DFT results

W diffusion along the Σ7 (21-30)[0001] symmetric tilt grain boundary in hcp Ru
functional: PBEsol
remark: the same calculation in r2SCAN missed its lab check
migration barrier of the pair of substitutional W and a vacancy on Ru sites (along [0001]): 1.60 eV
migration barrier of the pair of substitutional W and a vacancy on Ru sites (along [4-510]): 2.66 eV
migration barrier of the W interstitial or interstitialcy (along [0001]): 1.33 eV